Crystal  Symmetry  System  Theory  Remark  Result
interstitial O at the Σ9 (114)[1-10] symmetric tilt grain boundary in bcc W  -  one O atom per 0.21 nm² of boundary, pulled along its normal at 0 K with the lateral lattice held, 34-site bicrystal 4.5 Å across at its narrowest with boundaries 13 Å apart, strain counted from the clean bicrystal's length, tension positive  PBEsol  not fully relaxed  normal stress (at 21% strain) 18.1 GPa; normal stress (at 24% strain) 20.4 GPa
2H-MoTe2  P6_3/mmc, No. 194  Li_i defect, atoms exchanged with reservoirs of the pure elements  HSE06  a lower state may be missing; not checked against measurements  formation energy with Fermi level in mid gap -0.56 eV; most stable charge with Fermi level in mid gap 1 e; formation energy with Fermi level at valence band top (charge +1) -1.17 eV; formation energy with Fermi level at valence band top (charge 0) -0.18 eV
outward diffusion of N at the Mo/Si-terminated tetragonal MoSi2(110) surface  -  the most weakly bound atom of an adsorbed layer of 9.3 N atoms/nm² (5 per cell), with the others left on the surface, from its most stable site 2.15 to 4.3 Å deep to that up to 2.15 Å deep  r2SCAN+rVV10 + harmonic transition-state theory on rescaled rev-vdW-DF2 geometries and vibrations  not checked against measurements; the layer reconstructs the surface, and other reconstructions may be lower  log10 of the rate constant in s⁻¹ (200 °C) 4.5; log10 of the rate constant in s⁻¹ (300 °C) 6.0; log10 of the rate constant in s⁻¹ (400 °C) 7.1
amorphous InGaZnO_x (In/Ga/Zn molar ratio 5/1/3)  -  O atom (bonded to 2 In and 2 Zn; 3.68 Å from the defect) (the lower in shift of 2 such) at interstitial H (charge -1; as a hydroxyl; nearest metals Zn at 2.5 Å, Zn at 2.8 Å, In at 2.8 Å, In at 2.8 Å and Zn at 2.8 Å)  r²SCAN  not checked against measurements; a learned potential made the glass; it may ionize in a larger cell; metals trap two of the electrons, and in HSE06 such forms are almost never as stable as charge +1; includes a lasting rearrangement of the glass; without the cell's charged background, about 0.2 eV higher per unit of positive charge; with the core hole its sign may differ  initial-state O 1s binding-energy shift (relative to its element's mean in the defect-free film) -0.48 eV; initial-state O 1s binding-energy shift (relative to the same atom without the defect) 0.23 eV